When Ga$_5$In$_2$P$_3$As$_4$ [No. 160] is calculated with GGA-PBEsol, the stiffness matrix element C33 is 142.5 GPa, the stiffness matrix element C44 is 34.17 GPa, the Hill-averaged Poisson ratio is 0.261, the estimated Vickers hardness (empirical correlation) is 5.921 GPa, the polycrystalline longitudinal elastic wave velocity v$_l$ is 4.930 km/s and the transverse elastic wave velocity in the polycrystal is 2.802 km/s.